At the r2SCAN+rVV10 level, a surface W atom (bonded to 10 W, and to 2 C and W of the adsorbate; level with the adsorbate-free surface's top heavy atom) beside the adsorbed product of the step W(CO)5* → W(CO)4* + CO* (earlier: W(CO)6 dissociates at its bond to CO) on clean (110) surface of tungsten (adsorption density 0.88 nm⁻²) (remark: the product may have lower forms) shows a shortest W–W bond length of 2.63 Å, a longest W–W bond of 3.45 Å, a min. W-C bond length (C in adsorbate) of 2.21 Å, a largest W(surface)–C(adsorbate) bond distance of 2.23 Å and a distance from W to the bonded W atom of the adsorbate of 2.60 Å.